SCAN+rVV10 run on magnesium manganese(III) oxide (MgMn2O4) (R3m, rhombohedral) (remark: not the ground state; doubtful: it includes the strain energy of another functional's geometry) finished: energy of formation = -2.4 eV/atom
r2SCAN meta-GGA run on In2Ga2P3As (Pm, monoclinic) finished: theoretical smallest direct gap = 0.651 eV